Simulation summary

When Ag8InGa2 [Cm] is calculated with optB88-vdW (remark: doubtful: it includes the strain energy of another functional's geometry), the mixing energy relative to Ag8In3 and Ag8Ga3 in the C2/m structure is 2.806 meV/atom.